Simulation summary

Ir<sub>2</sub>CoPtSi<sub>2</sub> (P3m1, #156)
functional: r²SCAN
net magnetic moment μ: 0.2 μB/atom

MnCo2Ge (Fm-3m), +2% biaxial strain in the (111) plane
functional: PBEsol+SOC
net magnetic moment μ: 1.2 μB/atom
measured: unstrained MnCo2Ge (L21, Fm-3m): saturation moment per atom 1.28 μB (spontaneous magnetisation at 4.2 or 5 K)